First-principles data

r²SCAN on HSE06 geometries predicts that a substitutional iridium impurity at the gallium site in β-gallia in C2/m, No. 12 (charge +2, spin 1, on the Ga site with 6 O at a mean 2.00 Å, about Cs symmetry, nucleus: Ga with 4 O at 1.81 to 1.94 Å, 3.39 Å from the atom with the most spin) (remark: the isotropic part lacks core polarization; in a test radical the isotropic part was over 25% off the all-electron value) has a gallium-69 contact hyperfine constant of 7.83 MHz and an anisotropic part (A∥ − a_iso)/2 of the ⁶⁹Ga hyperfine interaction of 2.00 MHz.
PBEsol on HSE06 geometries predicts that Si on Ge's site next to interstitial H in diamond-cubic Ge in Fd-3m (at the measured lattice, charge 0, spin 1/2, about C3v symmetry, nucleus: Ge with 4 Ge at 2.44 to 2.45 Å, 5.91 Å from the atom with the most spin, mean of 3 alike) (remark: this charge is never the stable one; probably depends on the cell's size; the isotropic part lacks core polarization) has an isotropic ⁷³Ge hyperfine constant of -15.1 MHz and a ⁷³Ge dipolar hyperfine constant T (A∥ = a_iso + 2T) of -0.18 MHz.
r²SCAN gives a carbon-on-silicon antisite neighboring a substitutional aluminum impurity at the silicon site in 3C-silicon carbide (3C polytype, charge -1, Cs symmetry, local vibrational mode: the 2nd highest of 4, mostly of atoms other than the defect's C, in a phonon gap) (remark: its lab check passed, but had no case like this) a mode frequency (harmonic) of 694 cm⁻¹, a harmonic frequency with ¹³C substituted for ¹²C at the defect C atom of 693 cm⁻¹ and a harmonic wavenumber for ¹²C → ¹³C substitution at a site 1.68 Å from the C atom of the defect of 687 cm⁻¹.
DD-PBE0 on r²SCAN geometries gives an extra Ni atom in porous organosilicate dielectric (SiCOH) with 2 CH3 : 3 Si (charge +2, Fermi level at the gap centre, ⟨lowest-energy site⟩ averaged over the simulation cells) (remark: not checked against measurements; the glass is a bond-switching model) a solution energy (atomic Ni reference) of -1.10 eV.
PBEsol ΔSCF on r²SCAN+rVV10 geometries predicts that an S atom (bonded to C and Si of the surface) of reacted atomic S (turned into CH3S (with CH3 from the slab, on Si)) on α-cristobalite SiO2(101) surface with 2.4 OSi(CH3)3 and 2.4 OH groups per nm² (coverage 0.61 × 10¹⁴ cm⁻²) (remark: its lab check passed, but had no case like this; one of several forms of this termination; other products may be lower) has a S 2p3/2 core ionization energy (relative to the vacuum level of the surface with no adsorbate, calibrated using one experimental peak) of 167.23 eV.
r²SCAN predicts that Si3Ge in the P-4m2 structure with 1.04% substitution of Si by P (dopant density 3.8×10²⁰ cm⁻³) (ordered alloy, periodic array of neutral dopants, site beside 4 Si, at the undoped r2SCAN lattice, site symmetry -42m) (remark: not checked against measurements; another form is close in energy, and other methods may prefer it) has a mean bond distance between the phosphorus atom and its first neighbours of 2.355 Å, a displacement Δr of P relative to the host lattice site of 0.00 Å and a mean undoped-host bond length at the substitution site of 2.362 Å.
r²SCAN gives an O atom (bonded to 2 Ga and 2 Zn; 3.48 Å from the defect) at an O vacancy (charge +2; the missing O was bonded to 1 Ga and 2 Zn; nearest metals Ga at 1.8 Å, Zn at 2.1 Å, Zn at 2.5 Å, Zn at 3.2 Å and Zn at 3.6 Å) in amorphous Ga-Zn-O with Ga:Zn = 1:5 (remark: not checked against measurements; a learned potential made the glass; without the cell's charged background, about 0.2 eV higher per unit of positive charge; with the core hole its sign may differ) an initial-state O 1s core-level shift (CLS) from the mean O binding energy in the defect-free film of 0.40 eV and an initial-state O 1s core-level binding energy shift relative to the same atom in the defect-free structure of -0.37 eV.
r²SCAN predicts that an oxygen vacancy defect neighboring a substitutional magnesium impurity at the hafnium site in m-hafnium dioxide (3-coordinate O site, mean O–Hf bond length 2.08 Å, spin-only moments 1 μB (charge +1) and 0 μB (charge 0)) (remark: one charge is never the lowest (negative U)) has a configuration-coordinate difference ΔQ between the q = +1 and q = 0 equilibrium geometries of 2.84 amu^½ Å and a ΔR_max between charge states +1 and 0 of 0.22 Å.
r²SCAN ΔSCF gives an oxygen vacancy defect neighboring a substitutional phosphorus impurity at the silicon site in zircon-type ZrSiO4 (charge +1, atom: Zr with 7 O at 2.06 to 2.27 Å, 2.2 Å from the defect) (remark: such values missed their lab check, which had only other elements) a ΔEB(Zr 3d) relative to the perfect crystal of 0.36 eV, a Zr 3d BE shift due to initial-state effects, relative to the perfect lattice of 0.53 eV and a final-state contribution to the Zr 3d core-level shift relative to the perfect crystal of -0.17 eV.
HSE06 on r²SCAN geometries predicts that O-doped 4H-SiC (P6₃mc, 1.3×10²¹ cm⁻³, 2.78% of C sites substituted) (charge-neutral periodic doping, quasicubic site bonded to 4 silicon atoms, cell fixed to the undoped r2SCAN lattice, dopant site symmetry m, no spin-orbit interaction) (remark: not checked against measurements; another form is close in energy, and other methods may prefer it) has a folding-corrected conduction band slope dE/dk relative to the undoped band's, at the energy one electron per dopant would fill up to of 0.88, a retained spectral weight (unfolded conduction band, at the level for 1 electron/dopant) of 74 %, an oxygen admixture in the conduction band at the level reached if each dopant gave one electron of 1.2 % and a CB weight on replaced host atom (undoped, at EF for n = N_dopant) of 1.3 %.
rev-vdW-DF2 gives the reaction Ni(iPr-dad)2(g) + Al(CH3)3(g) → NiAl(s) + 4 CH3CH(CH3)NCH2(g) + 2/3 CH3CCH(g) + 1/2 C2H4(g) + 1/6 H2(g) (iPr-dad: 1,4-diisopropyl-1,4-diazabutadiene) (remark: this method missed its lab check, putting depositions too far uphill) a ΔEel for the reaction of 2.01 eV, a Gibbs free energy change at 200 °C for gaseous reactants and products each at 1 bar of -0.84 eV, a Gibbs free energy change at 300 °C for gaseous reactants and products each at 1 bar of -1.39 eV and a Gibbs free energy change at 400 °C for gaseous reactants and products each at 1 bar of -1.93 eV.
LAK on r²SCAN geometries gives β-Ga2O3:Pb (C2/m, [Pb] = 6.3×10²⁰ cm⁻³, on 1.67% of Ga sites) (neutral dopants periodically arranged on Cs sites with 6-fold oxygen coordination, undoped lattice constants from r2SCAN, SOC omitted) (remark: not checked against measurements; another form is close in energy, and other methods may prefer it) a calculated mean energy of the minority-spin in-gap impurity band above the valence band maximum of 2.98 eV, a calculated E_bottom(in-gap impurity band, minority spin) − E_VBM of 2.76 eV, a calculated energy above Ev of the top of the minority-spin impurity band in the band gap of 3.03 eV, a minority-spin in-gap impurity band filling of 0.0 %, a weight of the minority-spin in-gap impurity states on the Pb site of 36 % and a fraction of the minority-spin in-gap impurity band localized on the nearest neighbors of Pb of 45 %.